Crystal & Space group & System & Method & Cubic forces at classical thermal displacements percent of harmonic & Four phonon percent of heat carrying phonons scattering & Tunnelling percent of conductivity \\
\hline
SrZnVF6 & P312, #149 & at a temperature of 300 K & r2SCAN+U & 25 & 10 & 10 \\
PrBi2O4I & P4/mmm & at 600 K & DFT-r2SCAN & 23 & 23 & 13 \\
C40 TaSi2 & - & at a temperature of 300 K & DFT-r2SCAN & 13 & 2 & 1 \\
Th2N2Te & I4/mmm, #139 & at a temperature of 600 K & DFT-r2SCAN & 17 & 21 & 3 \\
AlAsO3 & R-3, #148 & at a temperature of 600 K & r2SCAN+rVV10 & 18 & 4 & 4 \\
BiInO3 & R-3, #148 & at a temperature of 300 K & DFT-r2SCAN & 16 & 9 & 17 \\
BaSn(PO4)2 & P-3, #147 & at a temperature of 300 K & DFT-r2SCAN & 13 & 17 & 11 \\
YAg2ScO4 & P-3m1 & at 600 K & DFT-r2SCAN & 27 & 25 & 9 \\
ordered Hg0.5Zn0.5Te & R3m, #160 & at a temperature of 300 K & r2SCAN+rVV10 & 24 & 33 & 5 \\
KBiO2 & C2/c, #15 & at a temperature of 300 K & DFT-r2SCAN & 20 & 10 & 8 \\
Rb2PoSe4 & C2/m, #12 & at a temperature of 300 K & r2SCAN+rVV10 & 24 & 10 & 10 \\
CaO2 & Immm & at 300 K & DFT-r2SCAN & 23 & 20 & 2 \\
kieserite-type NiSeO4·H2O & - & at a temperature of 300 K & r2SCAN+U & 17 & 23 & 8 \\
Al3O4F & Cc, #9 & at a temperature of 600 K & DFT-r2SCAN & 15 & 10 & 21 \\
wurtzite-stannite Cu2CdSiS4 & - & at a temperature of 300 K & DFT-r2SCAN & 21 & 14 & 4 \\
Zr2TiPd4Sb4 & I-42m & at 600 K & DFT-r2SCAN & 22 & 7 & 3 \\